First-principles data

HSE06 ΔSCF on r2SCAN+rVV10 geometries run on bare a-InGaZnO4, C atom (bonded to 3 H and N; one of 8 alike) of intact adsorbed Ti(NMe2)4, θ = 0.86 nm⁻² (remark: its lab check passed, but had no case like this; one small patch, and a learned potential made the glass; at best metastable, as a reacted form is lower) finished: core-level C 1s binding energy (from the vacuum level of the adsorbate-free surface, calibrated to one measured line) = 291.24 eV
RPBE ΔSCF on r2SCAN+rVV10 geometries run on Ir(111) with one fcc-bound O atom per four top-layer Ir atoms (2×2 periodicity), C atom (in C4H10Al; bonded to 2 H, C and Al, and to Ir of the surface) of reacted AlEt3 (split into C4H10Al (on Ir and O) and C2H5 (on O)), θ = 0.98 nm⁻² (remark: its lab check passed, but had no case like this; other products may be lower) finished: core-level C 1s binding energy (from the Fermi level, calibrated to one measured line) = 283.83 eV
r2SCAN ΔSCF on r2SCAN+rVV10 geometries run on HfO2(-111) (monoclinic, clean surface), C atom (in C3H10NSi; bonded to 3 H and Si; one of 3 alike) of reacted SiMe3(NHSiMe3) (split into C3H9Si (on O) and C3H10NSi (on Hf)), θ = 0.76 nm⁻² (remark: its lab check passed, but had no case like this; other products may be lower) finished: core-level C 1s binding energy (from the vacuum level of the adsorbate-free surface, calibrated to one measured line) = 289.14 eV
r2SCAN ΔSCF on r2SCAN+rVV10 geometries run on gaseous 1-dimethylamino-2-propanol (Hdmap), C atom (bonded to 3 H and C), gas phase, single molecule finished: core-level C 1s binding energy (from the vacuum level, calibrated to one measured line) = 290.46 eV, core-level C 1s binding-energy shift (relative to C bonded to 4 H in gaseous CH4) = -0.38 eV, initial-state part of the C 1s shift (relative to C bonded to 4 H in gaseous CH4) = 0.19 eV, final-state (screening) part of the C 1s shift (relative to C bonded to 4 H in gaseous CH4) = -0.57 eV
r2SCAN ΔSCF on r2SCAN+rVV10 geometries run on uncovered (111) face of copper, C atom (bonded to 3 H and C) of intact adsorbed EtCOOH, θ = 1.14 nm⁻² (remark: its lab check passed, but had no case like this; the hole is probably overscreened in this small cell; a charge-transfer final state, so the main line may lie higher) finished: core-level C 1s binding energy (from the Fermi level, calibrated to one measured line) = 285.96 eV
RPBE ΔSCF on r2SCAN+rVV10 geometries run on clean TiN(100) slab, C atom (bonded to 3 F and C; one of 2 alike) of intact adsorbed hexafluoroacetylacetone (enol), θ = 0.86 nm⁻² (remark: its lab check passed, but had no case like this; at best metastable, as a reacted form is lower) finished: core-level C 1s binding energy (from the Fermi level, calibrated to one measured line) = 291.84 eV
PBEsol ΔSCF on r2SCAN+rVV10 geometries run on hydroxylated α-Al2O3(0001), with 15.3 bridging OH per nm², C atom (bonded to 3 H and C; one of 3 alike) of intact adsorbed GaEt3, coverage 0.73 per nm² (remark: its lab check passed, but had no case like this) finished: core-level C 1s binding energy (from the vacuum level of the adsorbate-free surface, calibrated to one measured line) = 288.86 eV
r2SCAN ΔSCF on r2SCAN+rVV10 geometries run on adsorbate-free (111) surface of CoSi2 with Si/Co/Si as its top three atomic layers, C atom (bonded to 3 H and C; C-C 1.54 Å) of intact adsorbed AlEt3, θ = 0.91 nm⁻² (remark: its lab check passed, but had no case like this; at best metastable, as a reacted form is lower) finished: core-level C 1s binding energy (from the Fermi level, calibrated to one measured line) = 284.14 eV
HSE06 ΔSCF on r2SCAN+rVV10 geometries run on α-cristobalite SiO2(101) with 4.9 single silanols per nm², C atom (bonded to H, O and 2 C) of intact adsorbed AlMe2(OiPr), coverage 0.61 per nm² (remark: its lab check passed, but had no case like this) finished: core-level C 1s binding energy (from the vacuum level of the adsorbate-free surface, calibrated to one measured line) = 291.84 eV
HSE06 ΔSCF on r2SCAN+rVV10 geometries run on bare β-Ga2O3(010), C atom (in C5H7O2; bonded to O and 2 C; one of 2 alike) of reacted acetylacetone (enol) (split into C5H7O2 (on Ga) and H (on O)), coverage 0.73 per nm² (remark: its lab check passed, but had no case like this; the surface is metastable, as it has a lower form; other products may be lower; less sure, as electrons probably drifted into a level that the hole pulls down) finished: core-level C 1s binding energy (from the vacuum level of the adsorbate-free surface, calibrated to one measured line) = 293.58 eV
r2SCAN ΔSCF on r2SCAN+rVV10 geometries run on Ru(0001)-p(2×2)-O (θ = 1/4, hcp sites), C atom (bonded to H, 2 C and Co, and to Ru of the surface) of intact adsorbed CoCp2, θ = 0.99 nm⁻² (remark: its lab check passed, but had no case like this) finished: core-level C 1s binding energy (from the Fermi level, calibrated to one measured line) = 284.94 eV
r2SCAN ΔSCF on r2SCAN+rVV10 geometries run on AlN(10-10) fully covered with Al-NH2 and N-H groups (one NH2 per top Al, one H per top N), C atom (in C6H18HfN3; bonded to 3 H and N; one of 6 alike) of the adsorbed product of the step N-H* + Hf(NMe2)4 → N-Hf(NMe2)3* + HNMe2, θ = 1.08 nm⁻² (remark: its lab check passed, but had no case like this; the product may have lower forms) finished: core-level C 1s binding energy (from the vacuum level of the adsorbate-free surface, calibrated to one measured line) = 289.44 eV